Simulation summary

C6H9BrN2O6P2 in P-1 was studied in r2SCAN+rVV10, where its density of states effective mass for electrons equals 10 m_e, its N_C (300 K) equals 8.4e+20 per cm³, its E_CB2 − E_CB1 equals 0.18 eV, its hole effective mass m_p* equals 7.3 m_e, its DOS effective mass m*_DOS (holes) equals 8.0 m_e and its VB effective density of states at room temperature equals 5.7e+20 per cm³.
Within r²SCAN, Ca2Au5Zn5 in Pmmm is found to have a formation energy per atom of -0.49 eV/atom.
V2CrGa in Ama2 was studied in r²SCAN, where its plasma frequency equals 2.35 eV, its √⟨v_F²⟩ equals 2.01 ×10⁵ m/s, its resistivity–mean free path product (ρλ) equals 19.8 ×10⁻¹⁶ Ω m², its ħω_p,min equals 2.23 eV, its maximum plasma frequency equals 2.56 eV and its ρλ product along the best axis equals 17.6 ×10⁻¹⁶ Ω m².
Cs4V2O7 in C2/m was studied in r²SCAN, where its electron effective mass at 23° from c* equals 6.2 m_e, its effective mass of electrons along the crystallographic b axis equals 6.5 m_e and its effective electron mass at 7° to the [10−1] direction equals 7.5 m_e.
KSmP2S7 in P21/c was studied in r²SCAN, where its elastic tensor component C11 equals 34.6 GPa, its elastic tensor component C12 equals 13.9 GPa, its elastic tensor component C13 equals 12.5 GPa, its elastic tensor component C22 equals 33.8 GPa, its elastic tensor component C23 equals 14.8 GPa and its elastic tensor component C33 equals 63.9 GPa.
Within r2SCAN shifted to the HSE06 gap, KLiCeO3 in P21/m is found to have a direct absorption edge (α = 1 μm⁻¹) of 4.39 eV, a calculated absorption onset relative to the band gap of 0.14 eV, a direct absorption edge (α = 10 μm⁻¹) of 4.57 eV, a 589 nm absorption coefficient due to k-conserving transitions of 0.00 per μm and an ideal solar cell efficiency for a 0.5 μm thick absorber with direct absorption only of 0.0 %.
Y3ZrIr4 in P4/mmm was studied in r²SCAN, where its DOS at E_F with SOC equals 0.43 per eV per atom and its atomization energy per atom with SOC equals 6.29 eV/atom.
SrPt2P2 in P4/nmm was studied in r²SCAN, where its average QTAIM atomic volume of Sr equals 16.6 Å3, its average QTAIM atomic volume of Pt equals 20.6 Å3 and its average QTAIM atomic volume of P equals 16.3 Å3.